DFT results

formula  case  method  deformation energy of the surface [eV]  deformation energy of the adsorbate [eV]  interaction energy of the deformed adsorbate and surface [eV]  nonlocal dispersion term of the adsorption energy [eV]
ZnEt2 adsorbed on hydroxylated bixbyite Y2O3(111), with 3.1 bridging OH per nm²  coverage 0.52 × 10¹⁴ cm⁻², molecular state  r2SCAN+rVV10  0.23  0.49  -2.18  -0.49